Crystal	System	Method	Remark	Result
noncrystalline SiO2 surface with 4.1 OH per 100 Å²	etch step (*O)2Si(OH)2 + H2O(g) + H2O(g) → (*O)Si(OH)3 + *OH + H2O(g) (H2O breaking the Si-O back bond, with a second H2O as the proton's relay; once the site has reacted with 1 H2O), at the Si that starts bonded to O at 1.61, O at 1.63, O at 1.63 and O at 1.63 Å, whose 1.63 Å bond breaks, 1.45 nm² cell	RPBE//r²SCAN+rVV10	r2SCAN+rVV10 missed its lab check on barriers; a barrierless path may exist; one patch of a glass that a learned potential made; one site of one small amorphous model; the surface is metastable, as it has a lower form	activation energy E_a with respect to the adsorbed reactant state 1.71 eV; TS energy relative to isolated reactants 1.03 eV; reverse barrier height measured from the adsorbed product state 1.14 eV
H-covered Si(001)-(2×1) with rebonded SB step edges, apart from the reacting sites	reaction PH2* + H* → PH* + H2(g) (elimination from an adsorbed fragment; the group's H leaves with the other site's H) at two neighbouring rebonded atoms at a step's foot (Si-PH2 and Si-H), 4.73 nm² cell	RPBE//r²SCAN+rVV10	not checked against measurements; the saddle may be that of another motion	E_a 2.28 eV
amorphous MoO3 with 4.1 OH/nm² (model of the native oxide on Mo)	reaction O-H* + MoO2Cl2 → O-MoO2Cl* + HCl at a full inhibitor layer of aniline (bound by aniline + OH* → C6H6N* + H2O; 2.7 per nm²), less one molecule per cell,, 1.46 nm² cell	r²SCAN+rVV10	not checked against measurements; a structure isn't fully relaxed; from a constrained structure, not a true saddle; one patch of a glass that a learned potential made	reaction barrier from the adsorbed state 0.93 eV
NH2/NH-terminated amorphous Si3N4 (4.3 NH2/nm², 4.3 NH/nm²)	reaction N-H* + Hf(NEtMe)4 → N-Hf(NEtMe)3* + HNEtMe (Hf(NEtMe)4 = tetrakis(ethylmethylamido)hafnium), 2.33 nm² cell	ωB97M-V//r²SCAN+rVV10	r2SCAN+rVV10 missed its lab check on barriers; its edge-sharing tetrahedra may be unusually reactive; one patch of a glass that a learned potential made; the slab has a lower form	reaction barrier from the adsorbed state 0.57 eV; E_TS relative to the separated reactants -0.81 eV
sp²-bonded amorphous BN	reaction B-N + NH3 → B-NH2 + H-N of one molecule with one B-N bond, at one 1.46 Å bond picked as typical, with the attacked B bonded to 3 N, and the leaving N to 3 B at angles of 106° and 128° to the bond	r²SCAN+rVV10	barely checked against measurements; the glass is a bond-switching model; other bonds change too; probably about 0.2 eV too low, to judge by coupled cluster on molecules; the highest of 2 saddles; the molecule is no longer intact at the start	energy barrier relative to the most stable pre-reaction complex at the bond 1.79 eV
amorphous AlOF model	ligand transfer F* + Hacac → acac* + HF, which hands acac to a top Al atom (originally bonded to 4 F and 2 O), 1.39 nm² cell	rev-vdW-DF2//r²SCAN+rVV10	r2SCAN+rVV10 missed its lab check on barriers; a higher saddle may lie on the way; a lower path may exist; one site of one small amorphous model; the barrier may be largely the molecule's release from another site; the starting site has a lower form	energy barrier from the adsorbed state 2.09 eV; transition state energy with respect to the separated reactants 0.93 eV
Ge(001) 2×1 surface without co-adsorbates	reaction H* + H* → H2(g) (recombinative desorption) at neighbouring atoms of two dimers in one row (Ge-H and Si-H), 2.56 nm² cell	r²SCAN+rVV10	this method missed its lab check on barriers	E_a 1.80 eV; activation energy of the reverse reaction starting from the adsorbed products 0.37 eV
otherwise H-covered 4H-SiC(000-1)	reaction H(g) + Cl* → HCl(g) (abstraction by a radical) at a surface C atom, a neighbouring C bears H, 0.98 nm² cell	rev-vdW-DF2//r²SCAN+rVV10	r2SCAN+rVV10 missed its lab check on barriers	energy barrier measured from the adsorbed state 0.01 eV; E_TS relative to separated reactants -0.04 eV; activation energy of the reverse reaction starting from the adsorbed products 1.06 eV; overall energy barrier including desorption (largest rise from any state to a later one) 0.19 eV
amorphous-phase Al2O3	reaction Al-O + CH3OH → Al-OCH3 + H-O of one molecule with one Al-O bond, at one 2.08 Å bond picked for a low transition state, with the attacked Al bonded to 5 O, and the leaving O to 3 Al at angles of 88° and 125° to the bond	rev-vdW-DF2 on r²SCAN+rVV10 geometries	barely checked against measurements; a learned potential made the glass; other bonds change too; probably about 0.2 eV too low, to judge by coupled cluster on molecules; the search is unsure in glasses with a metal; next to no barrier is left with zero-point energy; the attacked bond doesn't fully break; a higher saddle may lie on the way	energy barrier relative to the most stable pre-reaction complex at the bond 0.03 eV
non-crystalline HfO2 with 6.7 surface OH groups per square nanometer	reaction Si(nPr)(OMe)3 → Si(nPr)(OMe)2* + OMe* (with further changes of bonds; Si(nPr)(OMe)3 = trimethoxy(propyl)silane), 1.19 nm² cell	HSE06-D3(BJ)//r²SCAN+rVV10	r2SCAN+rVV10 missed its lab check on barriers; a lower path may exist; one patch of a glass that a learned potential made	reaction barrier from the adsorbed state 0.91 eV; E_TS relative to the separated reactants -0.72 eV
Cu native-oxide surrogate, Cu2O(100) with 5.6 bridging OH per square nanometer	reaction Ru(cymene)(chd) → Ru(cymene)* + chd (with one of the surface's OH pulled off it and onto the Ru in the product's settled form; Ru(cymene)(chd) = (1,3-cyclohexadiene)(p-cymene)ruthenium), 1.43 nm² cell	optB88-vdW//r²SCAN+rVV10	r2SCAN+rVV10 missed its lab check on barriers; a higher saddle may lie on the way; a lower path may exist; crowded by its periodic images; the saddle may be that of another motion	reaction barrier from the adsorbed state 2.33 eV
AlN(0001) with 0.75 ML NH2 + 0.25 ML NH3 on the surface Al atoms	reaction N-H* + MoO2Br2 → N-MoOBr2(OH)*, 1.00 nm² cell	HSE06-D3(BJ)//r²SCAN+rVV10	r2SCAN+rVV10 missed its lab check on barriers; a lower path may exist; a proton moves first, over the path's highest saddle; includes a surface proton's move; other bonds change too; the polar slab has an unscreened field	reaction barrier from the adsorbed state 0.19 eV
clean W(110)	reaction [C5H4N]* + Mo(PhEt)2 → [C5H4N]Mo(PhEt)* + PhEt (Mo(PhEt)2 = bis(ethylbenzene)molybdenum) at a full inhibitor layer of pyridine (bound by pyridine → C5H4N* + ½ H2; 4.7 per nm²), less one molecule per cell,, 1.48 nm² cell	rev-vdW-DF2//r²SCAN+rVV10	not checked against measurements; from a constrained structure, not a true saddle; the top may be a constrained point on the way into the layer	reaction barrier from the adsorbed state 2.99 eV
amorphous TiO2 with 4.1 OH/nm², functionalized by O-H* + MoO2Cl2 → O-MoO2Cl* + HCl	reaction MoO2Cl* + H2 → MoHOCl(OH)*, 1.46 nm² cell	rev-vdW-DF2//r²SCAN+rVV10	not checked against measurements; one patch of a glass that a learned potential made; the precursor's own reaction is doubtful	reaction barrier from the adsorbed state 1.54 eV; E_TS relative to the separated reactants 1.50 eV; reaction energy from the separated reactants to the adsorbed products 0.20 eV
Ge(100)-(2×1), with one H on each dimer atom	etch step (*Ge)2(*GeH)GeH + HCl(g) → (*Ge)(*GeH)GeHCl + *GeH (HCl breaking the Ge-Ge back bond), 1.28 nm² cell	HSE06-D3(BJ)//r²SCAN+rVV10 with a ωB97M-V cluster correction	r2SCAN+rVV10 missed its lab check on barriers; a lower path may exist	activation energy E_a with respect to the adsorbed reactant state 1.58 eV; TS energy relative to isolated reactants 1.37 eV; reverse barrier 1.23 eV; overall reaction barrier, taken as the greatest climb from any state to one after it 1.58 eV
TiN(111) covered by a complete O layer continuing the N sublattice, with H on one third of the O atoms	reaction O-H* + Ru(EtCp)(NC4H4) → O-Ru(NC4H4)* + EtCpH (Ru(EtCp)(NC4H4) = (ethylcyclopentadienyl)(pyrrolyl)ruthenium), 0.93 nm² cell	RPBE//r²SCAN+rVV10	r2SCAN+rVV10 missed its lab check on barriers; the path was followed in a higher electronic state	reaction barrier from the adsorbed state 2.88 eV; E_TS relative to the separated reactants 2.82 eV